Crystal	Space group	Method	Result
Mn₂NiRhN	P4/mmm, no. 123	r²SCAN	electric field gradient V_zz at Mn -5.90 ×10²¹ V/m²; quadrupole asymmetry parameter for manganese 0.03; magnitude of e²qQ/h at the Mn site 47.1 MHz; highest Mn NQR frequency 14.1 MHz; electric field gradient V_zz at Ni 1.61 ×10²¹ V/m²; quadrupole asymmetry parameter for nickel 0.00
K₆RaBr₈	Fm-3m, no. 225	r²SCAN+rVV10	electric field gradient V_zz at K 0.143 ×10²¹ V/m²; quadrupole asymmetry parameter for potassium 0.92; magnitude of e²qQ/h at the K site 0.208 MHz; highest K NQR frequency 0.118 MHz; electric field gradient V_zz at Ra 0.00 ×10²¹ V/m²
Sr₂SnBi₄	P-4m2, no. 115	r²SCAN+rVV10	electric field gradient V_zz at Sr -2.15 ×10²¹ V/m²; quadrupole asymmetry parameter for strontium 0.18; magnitude of e²qQ/h at the Sr site 15.9 MHz; highest Sr NQR frequency 2.64 MHz; electric field gradient V_zz at Sn -1.54 ×10²¹ V/m²; quadrupole asymmetry parameter for tin 0.00
Ba₂YCu₂InO₇	P4/mmm, no. 123	r²SCAN+U	electric field gradient V_zz at Ba -6.74 ×10²¹ V/m²; quadrupole asymmetry parameter for barium 0.00; magnitude of e²qQ/h at the Ba site 38.4 MHz; highest Ba NQR frequency 19.2 MHz; electric field gradient V_zz at Y -2.61 ×10²¹ V/m²; quadrupole asymmetry parameter for yttrium 0.00
Na₂CaZrO₄	P2/m, no. 10	r²SCAN	electric field gradient V_zz at Ca 3.79 ×10²¹ V/m²; quadrupole asymmetry parameter for calcium 0.53; magnitude of e²qQ/h at the Ca site 3.74 MHz; highest Ca NQR frequency 0.778 MHz; electric field gradient V_zz at Zr -11.5 ×10²¹ V/m²; quadrupole asymmetry parameter for zirconium 0.84
LiTl₂PaS₄	P2/m, no. 10	r²SCAN+rVV10	electric field gradient V_zz at Li -0.022 ×10²¹ V/m²; quadrupole asymmetry parameter for lithium 0.86; magnitude of e²qQ/h at the Li site 0.021 MHz; highest Li NQR frequency 0.012 MHz; electric field gradient V_zz at Pa 24.6 ×10²¹ V/m²; quadrupole asymmetry parameter for protactinium 0.70
Ra2PbThO6	R-3	r²SCAN	electric field gradient V_zz at Ra 5.91 ×10²¹ V/m²; quadrupole asymmetry parameter for radium 0.00; electric field gradient V_zz at Pb 0.79 ×10²¹ V/m²; quadrupole asymmetry parameter for lead 0.00; electric field gradient V_zz at Th 5.19 ×10²¹ V/m²; quadrupole asymmetry parameter for thorium 0.00
MgV2Co3Sb3	Cc	r²SCAN	electric field gradient V_zz at Mg -0.24 ×10²¹ V/m²; quadrupole asymmetry parameter for magnesium 0.52; magnitude of e²qQ/h at the Mg site 1.13 MHz; highest Mg NQR frequency 0.324 MHz
CeCu₂Al₃	P6/mmm, no. 191	r²SCAN	electric field gradient V_zz at Cu -0.75 ×10²¹ V/m²; quadrupole asymmetry parameter for copper 0.05; magnitude of e²qQ/h at the Cu site 3.98 MHz; highest Cu NQR frequency 1.99 MHz; electric field gradient V_zz at Al 0.67 ×10²¹ V/m²; quadrupole asymmetry parameter for aluminum 0.74
La₄YMg₂	R-3m, no. 166	r²SCAN	electric field gradient V_zz at Y -1.25 ×10²¹ V/m²; quadrupole asymmetry parameter for yttrium 0.00; electric field gradient V_zz at Mg 0.01 ×10²¹ V/m²
Ba₂Ti₄O₉F₂	C2/m, no. 12	r²SCAN	electric field gradient V_zz at Ba 6.04 ×10²¹ V/m²; quadrupole asymmetry parameter for barium 0.85; magnitude of e²qQ/h at the Ba site 34.5 MHz; highest Ba NQR frequency 19.2 MHz; electric field gradient V_zz at F 3.69 ×10²¹ V/m²; quadrupole asymmetry parameter for fluorine 0.00
Pd2PtSn8	P-1	r²SCAN	electric field gradient V_zz at Pd -3.00 ×10²¹ V/m²; quadrupole asymmetry parameter for palladium 0.90; magnitude of e²qQ/h at the Pd site 48.0 MHz; highest Pd NQR frequency 12.9 MHz